Simulation summary

low-density a-InGaZnO4 (ρ = 5.53 g/cm³), O atom (bonded to 1 In, 1 Ga and 1 Zn; 2.83 Å from the defect) (the lower in coupling of 2 such) at an O vacancy holding two H (charge 0; as two H on metals; the missing O was bonded to 3 In and 1 Ga; nearest metals Ga at 1.9 Å, In at 2.3 Å, In at 2.4 Å, In at 2.8 Å and In at 3.6 Å) by LAK on r2SCAN geometries (remark: such values missed their lab check; a learned potential made the glass; includes a lasting rearrangement of the glass; the sign means little, as η is near 1) => ¹⁷O quadrupole coupling C_Q (eQV_zz/h) -4.55 MHz